Relaxed structures from a DFT study of these cases:
- W in place of one Ni atom 1.4 Å below the Al-terminated NiAl(100) surface
- W in place of one Ni atom 4.3 Å below the Al-terminated NiAl(100) surface

They can include metastable forms, forms that only their symmetry keeps from distorting, and reference structures, such as a clean host or a free molecule. Many lattices were held, and may come from another functional. Learned potentials proposed many of the starting structures, and made any amorphous part.

A slab (40 Al, 31 Ni and 1 W atoms), relaxed in rev-vdW-DF2 with the first 24 atoms held:
72
Lattice="8.1419 0 0 0 8.1419 0 0 0 25" pbc="T T F"
Al 2.035 0 5.5
Al 6.106 0 5.5
Al 0 2.035 5.5
Al 4.071 2.035 5.5
Al 2.035 4.071 5.5
Al 6.106 4.071 5.5
Al 0 6.106 5.5
Al 4.071 6.106 5.5
Ni 0 0 6.939
Ni 4.071 0 6.939
Ni 2.035 2.035 6.939
Ni 6.106 2.035 6.939
Ni 0 4.071 6.939
Ni 4.071 4.071 6.939
Ni 2.035 6.106 6.939
Ni 6.106 6.106 6.939
Al 2.035 0 8.379
Al 6.106 0 8.379
Al 0 2.035 8.379
Al 4.071 2.035 8.379
Al 2.035 4.071 8.379
Al 6.106 4.071 8.379
Al 0 6.106 8.379
Al 4.071 6.106 8.379
Ni 0 0 9.841
Ni 4.071 0 9.848
Ni 2.033 2.038 9.833
Ni 6.109 2.038 9.833
Ni 0 4.071 9.843
Ni 4.071 4.071 9.841
Ni 2.033 6.104 9.833
Ni 6.109 6.104 9.833
Al 2.027 0 11.254
Al 6.114 0 11.254
Al -0.001 2.043 11.264
Al 4.07 2.044 11.254
Al 2.028 4.071 11.264
Al 6.114 4.071 11.264
Al 0 6.099 11.264
Al 4.071 6.098 11.254
Ni 4.07 0 12.642
Ni 0 0 12.687
Ni 2.036 2.034 12.674
Ni 6.105 2.034 12.674
Ni 0 4.071 12.748
Ni 4.071 4.071 12.687
Ni 2.036 6.107 12.674
Ni 6.105 6.107 12.674
Al 2.037 0 14.117
Al 6.104 0 14.118
Al 0 2.018 14.143
Al 4.071 2.033 14.117
Al 2.052 4.071 14.143
Al 6.09 4.071 14.143
Al 0 6.123 14.143
Al 4.071 6.108 14.117
Ni 4.071 0 15.524
Ni -0.001 0 15.598
Ni 2.065 2.005 15.6
Ni 6.076 2.006 15.6
Ni 4.071 4.07 15.597
Ni 2.066 6.136 15.6
Ni 6.076 6.136 15.6
W 0 4.071 15.838
Al 2.097 0 17.018
Al 6.044 0 17.018
Al 4.071 1.973 17.018
Al 4.071 6.168 17.018
Al 0 1.878 17.074
Al 2.193 4.071 17.074
Al 5.949 4.072 17.074
Al 0 6.263 17.074

A slab (40 Al, 31 Ni and 1 W atoms), relaxed in rev-vdW-DF2 with the first 24 atoms held:
72
Lattice="8.1419 0 0 0 8.1419 0 0 0 25" pbc="T T F"
Al 2.035 0 5.5
Al 6.106 0 5.5
Al 0 2.035 5.5
Al 4.071 2.035 5.5
Al 2.035 4.071 5.5
Al 6.106 4.071 5.5
Al 0 6.106 5.5
Al 4.071 6.106 5.5
Ni 0 0 6.939
Ni 4.071 0 6.939
Ni 2.035 2.035 6.939
Ni 6.106 2.035 6.939
Ni 0 4.071 6.939
Ni 4.071 4.071 6.939
Ni 2.035 6.106 6.939
Ni 6.106 6.106 6.939
Al 2.035 0 8.379
Al 6.106 0 8.379
Al 0 2.035 8.379
Al 4.071 2.035 8.379
Al 2.035 4.071 8.379
Al 6.106 4.071 8.379
Al 0 6.106 8.379
Al 4.071 6.106 8.379
Ni 0 0 9.833
Ni 2.054 2.054 9.828
Ni 6.088 2.053 9.828
Ni 4.071 4.071 9.832
Ni 2.054 6.088 9.828
Ni 6.088 6.088 9.828
Ni 4.071 0 9.852
Ni 0 4.071 9.852
Al 2.084 0 11.246
Al 6.059 0 11.246
Al 0 2.084 11.246
Al 0 6.059 11.246
Al 4.071 2.044 11.291
Al 2.044 4.071 11.291
Al 6.097 4.071 11.291
Al 4.071 6.097 11.291
Ni 4.071 0 12.747
Ni 2.047 2.047 12.737
Ni 6.094 2.047 12.736
Ni 0 4.071 12.747
Ni 4.071 4.071 12.737
Ni 2.048 6.094 12.736
Ni 6.095 6.094 12.736
W 0 0 12.76
Al 4.071 2.051 14.22
Al 2.051 4.071 14.22
Al 6.09 4.071 14.22
Al 4.071 6.09 14.22
Al 2.087 0 14.264
Al 6.055 0 14.263
Al -0.001 2.087 14.264
Al 0 6.055 14.263
Ni 0.001 0 15.716
Ni 4.071 0 15.702
Ni 0 4.071 15.703
Ni 2.062 2.062 15.767
Ni 6.08 2.062 15.77
Ni 4.071 4.071 15.769
Ni 2.062 6.08 15.77
Ni 6.08 6.08 15.768
Al 2.031 0.001 17.089
Al 6.112 0 17.088
Al 0 2.03 17.089
Al 4.07 2.022 17.122
Al 2.022 4.07 17.122
Al 6.119 4.071 17.122
Al 0 6.112 17.088
Al 4.072 6.12 17.122
